Formula  Symmetry  Method  Result
Zr5CuZn4  #123  r2SCAN  ρλ figure of merit along the worst transport axis 34.4 ×10⁻¹⁶ Ω m²
Rb2BaPu3O12  #166  r2SCAN  computed band gap Eg 1.08 eV
RbGeSbTe3  #11  r2SCAN+rVV10  energy spacing of the two uppermost valence bands 0.22 eV
Au3InSn2  #139  r2SCAN  unscreened intraband plasma energy 9.15 eV; lowest plasmon excitation energy 10.20 eV; localised surface plasmon Q factor (−ε1/ε2) for 633 nm light 1.5; opaque-surface solar absorptance α_sol 14 %; light transmittance τv of a 10 nm layer 17 %; width of the hyperbolic region 0.00 eV